First-principles data

rhombohedral InSe (0001)/rhombohedral KLuS$_{2}$ (0001) interface by r²SCAN+rVV10 → work of separation 0.254 J/m², shortest distance across 3.47 Å, interface dipole 2.16 eV
R-3c Al2O3(01-12) on P63mc BeO(10-10) by r²SCAN+rVV10 with HSE06 band edges → valence offset (film less substrate) 0.232 eV, conduction offset (film less substrate) -1.17 eV
cubic RuSi (100)/tetragonal Sr$_{4}$As$_{2}$O (001) interface by r²SCAN+rVV10 → work of separation 1.86 J/m², shortest distance across 2.59 Å, interface dipole 1.73 eV
cubic PtIn$_{2}$ (111)/cubic ZnSe (111)A interface, fit 2 by r²SCAN+rVV10 (remark: this method failed a lab check: work of separation) → work of separation 0.811 J/m²
trigonal MgCl$_{2}$ (0001)/cubic Si (110) heterojunction by r²SCAN+rVV10 with HSE06 band edges → valence offset (film less substrate) -3.74 eV, conduction offset (film less substrate) 2.14 eV
cubic Ir (111)/orthorhombic CuSbS$_{2}$ (001) interface by r²SCAN+rVV10 (remark: this method failed a lab check: work of separation) → work of separation 1.91 J/m²
hexagonal BeO (0001)A/hexagonal MoS$_{2}$ (0001) interface by r²SCAN+rVV10 → shortest distance across 2.97 Å
orthorhombic Ru$_{5}$Si$_{3}$ (110)/rhombohedral La$_{2}$GeI$_{2}$ (0001) interface by r²SCAN+rVV10 → shortest distance across 2.71 Å, interface dipole 0.334 eV
Te2SeO7 (space group Pmn21) by r²SCAN+rVV10 → formation energy -0.94 eV per atom
cubic KBr (100)/tetragonal BaHI (001) heterojunction, fit 2 by r²SCAN+rVV10 with HSE06 band edges → valence offset (film less substrate) -0.563 eV, conduction offset (film less substrate) 1.46 eV
P6322 Ni3N(0001) on F-43m AlSb(111)B, fit 2 by r²SCAN+rVV10 → shortest distance across 2.30 Å, interface dipole 0.494 eV
hexagonal AuSn (10$\bar{1}$0)/cubic CaS (100) interface by r²SCAN+rVV10 (remark: this method failed a lab check: work of separation) → work of separation 0.455 J/m²
cubic KBr (100)/tetragonal MnF$_{2}$ (100) interface, fit 2 by r²SCAN+rVV10 → work of separation 0.290 J/m², shortest distance across 2.80 Å, interface dipole -1.17 eV
cubic NaBr (100) with a tetragonal Sn (110) overlayer by r²SCAN+rVV10 with HSE06 band edges (remark: this method failed a lab check: a barrier's change between two metals on one substrate) → electron barrier 2.83 eV, hole barrier 2.51 eV
R-3m SrSn2As2(0001) on Pm-3m ScF3(110) by r²SCAN+rVV10 with HSE06 band edges (remark: this method failed a lab check: a barrier's change between two metals on one substrate) → electron barrier 0.913 eV, hole barrier 7.88 eV
cubic Ar (100)/orthorhombic BaZnF$_{4}$ (110) interface, fit 2 by r²SCAN+rVV10 → work of separation 0.113 J/m², shortest distance across 3.18 Å, interface dipole -0.237 eV
hexagonal YSF (10$\bar{1}$0)/tetragonal K$_{2}$MgH$_{4}$ (001) heterojunction by r²SCAN+rVV10 with HSE06 band edges → valence offset (film less substrate) -1.90 eV, conduction offset (film less substrate) -2.97 eV
orthorhombic ZnGeN$_{2}$ (010)/trigonal Si$_{3}$N$_{4}$ (10$\bar{1}$0) heterojunction by r²SCAN+rVV10 with HSE06 band edges → valence offset (film less substrate) -0.358 eV, conduction offset (film less substrate) -3.24 eV
Al5MoO9 (space group P-3) by r2SCAN → volume 8.9 Å³ per atom
Ru (0001)/ML BiOBr junction by r²SCAN+rVV10 → unrelaxed work of separation 0.610 J/m², spacing 2.58 Å, work function of the contact 5.13 eV, change of vacuum level on adding the sheet -0.795 eV
orthorhombic CaSnO$_{3}$ (001)/cubic Ba$_{2}$MgWO$_{6}$ (110) interface, fit 2 by r²SCAN+rVV10 → work of separation 1.17 J/m², shortest distance across 2.22 Å, interface dipole -0.332 eV
SbTa on amorphous ZrO2 by r2SCAN (remark: a learned potential made the glass; this method failed a lab check: effective work function on HfO₂) → effective work function 4.50 eV
GaN–AlN heterointerface on a (0001) Al$_{0.3125}$Ga$_{0.6875}$N substrate by HSE06 + spin-orbit coupling → electron barrier from the first layer into the second 1.38 eV, calculated first layer's gap 3.27 eV, calculated second layer's gap 5.25 eV; vs lab value: the interface of AlN with GaN: conduction band offset = 1.75 eV (in size, approximate value)
Y$_{5}$C$_{2}$Te$_{3}$ (space group P$\bar{6}$m2, #187) by r²SCAN+rVV10 (remark: the magnetic order is undecided) → largest atomic moment 0.28 μB, magnetisation 0.04 T, size of the spin polarisation at Fermi level 39 %, lead of parallel spins over the best other order 0.0 meV per magnetic atom
β-(Al$_{x}$Ga$_{1-x}$)$_{2}$O$_{3}$ (x = 0.25)–β-(Al$_{x}$Ga$_{1-x}$)$_{2}$O$_{3}$ (x = 0.375) heterointerface on a (001) β-Ga$_{2}$O$_{3}$ substrate by a dielectric-dependent hybrid + spin-orbit coupling (remark: this method failed a lab check: barrier for holes) → hole barrier from the first layer into the second 0.0936 eV
NbV$_{2}$W$_{7}$ (space group P2/m, #10), (11$\bar{2}$) facet by r2SCAN → surface energy 3.27 J/m²
tetragonal InGaAs$_{2}$ (100) [zincblende (110)]/hexagonal InN (11$\bar{2}$0) heterojunction by r²SCAN+rVV10 with HSE06 band edges → valence offset (film less substrate) 1.23 eV, conduction offset (film less substrate) 1.10 eV
R-3c Al2O3(01-12) on R-3m BaSiF6(10-10), fit 2 by r²SCAN+rVV10 with HSE06 band edges → valence offset (film less substrate) 2.86 eV, conduction offset (film less substrate) 0.738 eV
YIrZn (space group P-62m), (11-20) surface by r2SCAN → surface energy 1.43 J/m²
cubic PbF$_{2}$ (110)/rhombohedral LiRhO$_{2}$ (10$\bar{1}$4) heterojunction by r²SCAN+rVV10 with HSE06 band edges → valence offset (film less substrate) -2.12 eV, conduction offset (film less substrate) -0.0692 eV
Pnma SrSnO3(001) on Fd-3m Ge(110), fit 2 by r²SCAN+rVV10 → work of separation 1.68 J/m², shortest distance across 1.82 Å, interface dipole -0.768 eV
hexagonal AlN (10$\bar{1}$0) with a cubic Li (110) overlayer by r²SCAN+rVV10 with HSE06 band edges (remark: this method failed a lab check: a barrier's change between two metals on one substrate) → electron barrier 2.57 eV, hole barrier 3.08 eV